| crystal | symmetry | system | method | adsorption energy of whole H2O by a learned potential, which relaxed the structures [eV] |
|---|---|---|---|---|
| ThOSe (thorium oxyselenide) | P4/nmm, no. 129 | (100) slab | PET-MAD | -1.38 |